At the PBEsol (partly with r2SCAN force constants) + T-matrix and Boltzmann transport level, Cd on Si's site in 3C-SiC in F-43m (charge +1, 3 unpaired electrons, no free-carrier scattering, 1e20 defects/cm³) (remark: the same calculation in r2SCAN missed its lab check on dopants that give free carriers; the defect's scattering is probably a little low; leaves out scattering by the defect's spin or reorientation; may not be converged in the phonon mesh; from a small supercell, whose images affect the defect strongly; sensitive to a small gap between the defect's levels) shows a loss of lattice thermal conductivity (LTC) at 300 K of 63 % and a thermal resistivity increment ΔW (300 K) of 3.6 m K/kW.